Calculated properties

lead metatantalate (PbTa2O6) (Pnma), +0.8% uniaxial strain parallel to [001] | DFT-PBEsol | conduction-band effective mass 1.08 m_e
Zn2Hg2CdS5 (Imm2) | DFT-r2SCAN | conduction-band effective mass 0.12 m_e
TaScBa2O6 (P4/mmm) | DFT-PBE (remark: doubtful) | conduction-band effective mass 0.44 m_e
Zn7S6Se (Imm2), -1.5% biaxial strain in the (001) plane | DFT-r2SCAN | conduction-band effective mass 0.19 m_e